First-principles data

PET-OMAD-S (machine-learned potential) gives Ru2Rh3Pt2 (C2/m, monoclinic) a shear modulus (VRH average) of 171.6 GPa, a Young's modulus (Voigt–Reuss–Hill average) of 432.1 GPa, a ν (Hill average) of 0.259, a longitudinal sound velocity v_l (polycrystalline) of 5.844 km/s, a transverse wave speed c_T in a polycrystalline solid of 3.334 km/s and a Debye temperature Θ_D from the average sound velocity of 459.4 K.
LDA predicts that the (10-10) surface of YCu3Ga2 (P63/mmc) (7.1 Å film) has an electronic density of states near the Fermi level (within about 0.2 eV) of 0.443 states/eV per atom.
r2SCAN gives a (100) slab of ZrInTe (I4/mmm, tetragonal) (8.0-Å-thick slab) a work function φ of 4.41 eV.
PBEsol predicts that BaOsCoO6 (P312) (remark: without LO-TO splitting) has a highest phonon wavenumber at q = 0 (without LO–TO splitting) of 746 cm-1.